formula; symmetry; method; result
Cs2CuNiAs2; P1, no. 1; r2SCAN meta-GGA; "density 4.832 g/cm³; mean distance to the closest neighbouring atom 2.710 angstrom; Cu–neighbour distance averaged over the 5 closest atoms 2.392 angstrom; Ni–neighbour distance averaged over the 5 closest atoms 2.379 angstrom"
Ni3Pd3C2; C2, no. 5; r2SCAN meta-GGA; "density 9.457 g/cm³; mean distance to the closest neighbouring atom 1.936 angstrom; a 8.429 angstrom; lattice parameter b 4.800 angstrom; unit-cell edge length c 5.327 angstrom; interaxial angle β in the conventional cell 122.2 degrees"
Cs2IrCl4IBr; I4mm, no. 107; r2SCAN meta-GGA; "density 4.582 g/cm³; mean distance to the closest neighbouring atom 2.694 angstrom; a 7.802 angstrom; unit-cell edge length c 9.605 angstrom; mean nearest-neighbour (NN) separation for bromine 2.493 angstrom; mean nearest-neighbour (NN) separation for iodine 2.637 angstrom"
MgZn3S2TeSe; Pm, no. 6; DFT (PBEsol); "density 4.462 g/cm³; mean distance to the closest neighbouring atom 2.393 angstrom; a 6.473 angstrom; lattice parameter b 4.006 angstrom; unit-cell edge length c 7.049 angstrom; interaxial angle β in the conventional cell 90.18 degrees"
Na2CuCaYS4; P-42m, no. 111; r2SCAN meta-GGA; "density 2.682 g/cm³; mean distance to the closest neighbouring atom 2.558 angstrom; a 6.209 angstrom; unit-cell edge length c 5.891 angstrom; Na–neighbour distance averaged over the 4 closest atoms 2.756 angstrom; Cu–neighbour distance averaged over the 4 closest atoms 2.440 angstrom"
Sr2Mg3CdSb2Bi2; Cm; r2SCAN meta-GGA; "density 5.425 g/cm³; mean distance to the closest neighbouring atom 3.004 angstrom; a 17.89 angstrom; lattice parameter b 4.773 angstrom; unit-cell edge length c 8.262 angstrom; interaxial angle β in the conventional cell 117.5 degrees"
Ca3Ag3AsP2; P-6, no. 174; r2SCAN meta-GGA; "density 5.243 g/cm³; mean distance to the closest neighbouring atom 2.774 angstrom; a 7.095 angstrom; unit-cell edge length c 4.219 angstrom; As–neighbour distance averaged over the 9 closest atoms 2.933 angstrom; P–neighbour distance averaged over the 9 closest atoms 2.847 angstrom"
Sc2SbAsS6; Pm, no. 6; r2SCAN+D3(BJ); "density 3.572 g/cm³; mean distance to the closest neighbouring atom 2.475 angstrom; a 6.659 angstrom; lattice parameter b 3.674 angstrom; unit-cell edge length c 9.101 angstrom; interaxial angle β in the conventional cell 90.50 degrees"